Simulation summary

PET-MAD-S 1.6 (machine-learned potential) run on CsScCl4 [P42/nmc, No. 137] finished: formation energy per atom = -2.34 eV per atom
WC run on Pb2ZnSe3 [P3m1, No. 156] (remark: doubtful: it includes the strain energy of another functional's geometry) finished: formation energy per atom = -0.39 eV per atom
DFT-PBEsol run on Pt2Bi3 [P63/mmc] finished: formation energy per atom = -0.22 eV per atom
DFT-PBEsol run on La2Cu2I [P-6m2, No. 187] finished: formation energy per atom = -0.65 eV per atom
PBEsol+D3(BJ) run on RbLiS [P4/nmm, No. 129] finished: formation energy per atom = -1.38 eV per atom
DFT-PBEsol run on ScBi2FeO6 [R3, No. 146] finished: formation energy per atom = -1.85 eV per atom
DFT-PBEsol run on TiAgAl2 [P4/mmm, No. 123] finished: formation energy per atom = -0.33 eV per atom
DFT-PBE run on SrPbTiSnSe6 [F-43m, No. 216] finished: formation energy per atom = -0.60 eV per atom
revPBE+D3 run on CuPt-ordered In0.5Al0.5P (remark: doubtful: it includes the strain energy of another functional's geometry) finished: formation energy per atom = -0.44 eV per atom
DFT-r2SCAN run on antiperovskite Fe3GaC (remark: doubtful: it includes the strain energy of another functional's geometry) finished: formation energy per atom = 0.10 eV per atom
DFT-PBE run on Ta2V3CN4 [P3m1, No. 156] finished: formation energy per atom = -0.93 eV per atom
DFT (LDA) run on Ac2ZnGe [Fm-3m, No. 225] finished: formation energy per atom = -0.42 eV per atom
DFT-PBEsol run on Sr2ZrPbO6 [I4/m, No. 87] finished: formation energy per atom = -2.59 eV per atom
DFT-PBEsol run on HfMoCN [P3m1] finished: formation energy per atom = -0.73 eV per atom
DFT-r2SCAN run on Pb2TiHfO6 [P4/mmm] finished: formation energy per atom = -2.68 eV per atom
RPBE run on Mg2CdZnS4 [P4/mmm] (remark: doubtful: it includes the strain energy of another functional's geometry) finished: formation energy per atom = -0.84 eV per atom
RPBE run on FeCo2Ni2 [I4/mmm, No. 139] (remark: doubtful: it includes the strain energy of another functional's geometry) finished: formation energy per atom = 0.01 eV per atom
DFT-PBEsol run on SnGe2SiO8 [C2/m] (remark: doubtful: it includes the strain energy of another functional's geometry) finished: formation energy per atom = -1.98 eV per atom
DFT-PBE run on ordered Sn0.5Si0.5C4 [P1, No. 1], P1 configuration, 80% heteroatomic pairs (remark: doubtful: it includes the strain energy of another functional's geometry) finished: formation energy per atom = 0.83 eV per atom
DFT-PBE run on SbGa3Al2N6 [P3m1, No. 156] finished: formation energy per atom = -0.46 eV per atom
optB88-vdW run on TiSiC2 [P63mc] (remark: doubtful: it includes the strain energy of another functional's geometry) finished: formation energy per atom = -0.22 eV per atom
PET-OMat-S (machine-learned potential) run on RuAg [Cmmm, No. 65] finished: formation energy per atom = 0.62 eV per atom
SevenNet-0+D3(BJ) (machine-learned potential) run on 4H-SiC [P63mc], started as P63mc (form 1) finished: formation energy per atom = -0.33 eV per atom; vs experiment: formation enthalpy = -66.6 kJ/mol (4H)
DFT-PBEsol run on SnGe7Si4 [P3m1] finished: formation energy per atom = 0.07 eV per atom
DFT-PBE run on SnTiFe2H2 [Amm2, No. 38] finished: formation energy per atom = 0.08 eV per atom
DFT-PBEsol run on ordered Ag2Sb0.75As0.25 [P4mm, No. 99] finished: formation energy per atom = 0.06 eV per atom
DFT-PBEsol run on CoRu [P4/mmm, No. 123] finished: formation energy per atom = 0.16 eV per atom
revPBE run on ordered SnS0.125Se0.875 [Pm, No. 6] (remark: doubtful: it includes the strain energy of another functional's geometry) finished: formation energy per atom = -0.37 eV per atom
optB88-vdW run on Cd5Sn [R32] (remark: doubtful: it includes the strain energy of another functional's geometry) finished: formation energy per atom = 0.04 eV per atom
DFT-PBE run on Dy2Mn14In3 [R-3, No. 148] finished: formation energy per atom = 0.21 eV per atom
PET-OMat-S (machine-learned potential) run on V3Ge [P63/mmc] finished: formation energy per atom = -0.21 eV per atom; vs experiment: V3Ge (cubic, Pm-3n): formation enthalpy = -141.2 kJ/mol (298 K)
PW91 run on Mn7PtPd6 [P4/mmm, No. 123] (remark: doubtful: it includes the strain energy of another functional's geometry) finished: formation energy per atom = -0.29 eV per atom